Compound & Symmetry & System & Theory & Remark & Substitution energy [eV] \\
\hline
Cr6AlP & Pm-3 & Cu substituting for Cr, 1 in 24 & GAM & - & 1.9 \\
NiB & Cmcm & Al substituting for Ni, 1 in 12 & HSE06 & doubtful: it includes the strain energy of another functional's geometry & 1.3 \\
In$_3$GaAl$_2$N$_6$ & C2, monoclinic & point defect $\mathrm{Zn_{Al}}$, 1-in-8 replacement & MACE-MPA-0 (machine-learned potential) & - & 3.3 \\
MgSiO$_3$ post-perovskite & - & point defect $\mathrm{Ta_{Mg}}$, 1-in-12 replacement & PBEsol & - & 6.4 \\
MgCN$_2$ & R$\bar{3}$m, rhombohedral & point defect $\mathrm{Mn_{Mg}}$, 1-in-8 replacement & PET-OMat-S (machine-learned potential) & - & 2.5 \\
HfTi$_3$C$_3$N & R3m, rhombohedral & point defect $\mathrm{Zr_{Hf}}$, 1-in-4 replacement & r2SCAN & - & 0.3 \\
La$_3$Ir$_7$Rh$_2$ & C2/m, monoclinic & point defect $\mathrm{Co_{Rh}}$, 1-in-6 replacement & PET-OMat-S (machine-learned potential) & - & 0.4 \\
CdAlAsSe & R3m, rhombohedral & point defect $\mathrm{Hg_{Al}}$, 1-in-7 replacement & vdW-DF-cx & doubtful: it includes the strain energy of another functional's geometry & 2.1 \\
In$_3$N$_2$P & Cc, monoclinic & point defect $\mathrm{Ge_{P}}$, 1-in-6 replacement & r2SCAN & - & 1.9 \\
Ba$_2$Mg$_3$In$_4$Al & C222, orthorhombic & point defect $\mathrm{Zn_{Mg}}$ (4-fold site), 1-in-9 replacement & PET-MAD-S 1.6 (machine-learned potential) & - & 0.2 \\
MoSi2-type Ti$_2$Pd & - & point defect $\mathrm{Mg_{Pd}}$, 1-in-9 replacement & HSE06 & doubtful & 2.0 \\
Ga8P3As4Sb & Pm & Se substituting for As (site 2 of 4), 1 in 8 & r²SCAN+SOC & doubtful: it includes the strain energy of another functional's geometry & 0.5 \\
θ-TaN & - & point defect $\mathrm{Na_{Ta}}$, 1-in-18 replacement & PBEsol & - & 4.0 \\
gamma-Nb$_5$Si$_3$ & - & point defect $\mathrm{Bi_{Si}}$, 1-in-12 replacement & MACE-MPA-0 (machine-learned potential) & - & 2.7 \\
Mg2AgInS4 & I-42m & Bi substituting for Mg, 1 in 10 & PBEsol & - & 4.0 \\
YRu$_2$Ga$_2$B & P4/mmm, tetragonal & point defect $\mathrm{Mn_{Ru}}$, 1-in-8 replacement & PET-OMat-S (machine-learned potential) & - & 0.5 \\
MoSi2-type Au$_2$Al & - & point defect $\mathrm{Sb_{Al}}$, 1-in-9 replacement & PBEsol & - & 1.8 \\
Pd$_{12}$Zn$_3$Bi & P4/mmm, tetragonal & point defect $\mathrm{Cu_{Zn}}$ (site 2 of 2), 1-in-6 replacement & r²SCAN+SOC & doubtful: it includes the strain energy of another functional's geometry & 1.1 \\
NbMo$_3$Se$_6$Te$_2$ & P1, triclinic & point defect $\mathrm{Cl_{Se}}$ (site 1 of 6), 1-in-12 replacement & r²SCAN+D3(BJ) & - & 0.4 \\
Nb$_2$V$_2$C$_3$ & R3m, rhombohedral & point defect $\mathrm{W_{Nb}}$ (6-fold site), 1-in-8 replacement & SevenNet-l3i5 (machine-learned potential) & - & 1.6 \\
Hf$_2$SnSSe$_5$ & P3m1, trigonal & point defect $\mathrm{Al_{Sn}}$, 1-in-4 replacement & LDA & doubtful: it includes the strain energy of another functional's geometry & -0.7 \\
CdSiAs$_2$ & P$\bar{4}$m2, tetragonal & point defect $\mathrm{B_{Si}}$, 1-in-8 replacement & r²SCAN+D4 & - & 1.2 \\
ordered Cd$_{0.75}$Zn$_{0.25}$Se$_{0.5}$Te$_{0.5}$ & Pm, monoclinic & point defect $\mathrm{S_{Se}}$ (next to 3 Cd and 1 Zn), 1-in-8 replacement & SevenNet-0 (machine-learned potential) & - & 0.0 \\
Cu$_2$ZnAlSe$_4$ & I$\bar{4}$2m, tetragonal & point defect $\mathrm{Pb_{Al}}$, 1-in-4 replacement & r2SCAN & - & 1.8 \\
Mo2SSe2Te & - & Sb substituting for Se (site 2 of 2) in a sheet, 1 in 12 & HSE06 & doubtful: it includes the strain energy of another functional's geometry & 2.1 \\
LaPtPdIn & R3m, rhombohedral & point defect $\mathrm{Ag_{In}}$, 1-in-8 replacement & PET-OMAD-S (machine-learned potential) & - & 0.9 \\
Zn$_2$In$_3$ & P6$_3$/mmc, hexagonal & point defect $\mathrm{Al_{In}}$ (10-fold site), 1-in-18 replacement & PET-OMat-S (machine-learned potential) & - & 0.3 \\
alpha-UCdO$_4$ & - & point defect $\mathrm{Ga_{Cd}}$, 1-in-4 replacement & PET-OMat-S (machine-learned potential) & - & -0.6 \\
Ti$_8$Co$_2$PdSb$_4$ & C2, monoclinic & point defect $\mathrm{Hf_{Ti}}$, 1-in-16 replacement & HSE06 & doubtful: it includes the strain energy of another functional's geometry & 0.1 \\
Pd13Te3 & Fd-3m & Se substituting for Te (site 1 of 2), 1 in 6 & r²SCAN+SOC & doubtful: it includes the strain energy of another functional's geometry & 0.3 \\
MgAg$_2$SnSe$_4$ & I$\bar{4}$, tetragonal & point defect $\mathrm{Pb_{Sn}}$, 1-in-4 replacement & MACE-MPA-0 (machine-learned potential) & - & 0.9 \\
SrTi4O8 & R-3m & La substituting for Sr, 1 in 4 & r2SCAN & - & -0.4 \\